Computed values

| Compound | Space group | Case | Theory | Result |
|---|---|---|---|---|
| TiSc$_3$N$_4$ | Cmmm, orthorhombic | - | MACE-MPA-0 (machine-learned potential) | minimum optical phonon frequency ω$_{min}$ at the Γ point (imaginary modes negative) 118.0 cm^-1 |
| FrInO2 | I-42d | - | r²SCAN | minimum optical phonon frequency ω$_{min}$ at the Γ point (imaginary modes negative) 57.34 cm^-1 |
| ordered ZnS$_{0.75}$Te$_{0.25}$ | R3m, rhombohedral | -4.5% uniaxial strain along [0001] | PBE0 | minimum optical phonon frequency ω$_{min}$ at the Γ point (imaginary modes negative) 40.77 cm^-1 |
| MgCaNa$_2$As$_2$ | P$\bar{4}$m2, tetragonal | - | GGA-PBEsol | minimum optical phonon frequency ω$_{min}$ at the Γ point (imaginary modes negative) 19.74 cm^-1 |
| Ru$_2$Mo$_3$Cr | R$\bar{3}$m, rhombohedral | +2.4% biaxial strain in the (11-20) plane, other dimensions held | GGA-PBEsol | minimum optical phonon frequency ω$_{min}$ at the Γ point (imaginary modes negative) 71.90 cm^-1 |
| Mg$_5$CaSe$_6$ | C2/m, monoclinic | at 2 GPa | GGA-PBEsol | minimum optical phonon frequency ω$_{min}$ at the Γ point (imaginary modes negative) 100.1 cm^-1; average high-frequency dielectric constant 6.598; n$_{avg}$ (long-wavelength limit, mean over directions) 2.569 |
| WMoTe4 | R3m | - | rVV10 | minimum optical phonon frequency ω$_{min}$ at the Γ point (imaginary modes negative) 20.31 cm^-1 |
| Ga$_3$InNP$_2$As | Pmm2, orthorhombic | +3% biaxial strain in the (001) plane, other dimensions held | MACE-MPA-0 (machine-learned potential) | minimum optical phonon frequency ω$_{min}$ at the Γ point (imaginary modes negative) 72.13 cm^-1 |
| NiRuW$_2$ | P4/mmm, tetragonal | - | HSE | minimum optical phonon frequency ω$_{min}$ at the Γ point (imaginary modes negative) 112.6 cm^-1 |
| ordered AlP$_{0.25}$As$_{0.5}$Sb$_{0.25}$ | I$\bar{4}$2m, tetragonal | - | GGA-PBEsol | minimum optical phonon frequency ω$_{min}$ at the Γ point (imaginary modes negative) 84.29 cm^-1 |
| ordered Ti$_2$P$_{0.5}$As$_{0.5}$Bi | P2/m, monoclinic | - | GGA-PBEsol | minimum optical phonon frequency ω$_{min}$ at the Γ point (imaginary modes negative) 60.35 cm^-1 |
| CoRhCaP$_2$ | I$\bar{4}$m2, tetragonal | - | MACE-MPA-0 (machine-learned potential) | minimum optical phonon frequency ω$_{min}$ at the Γ point (imaginary modes negative) 115.1 cm^-1 |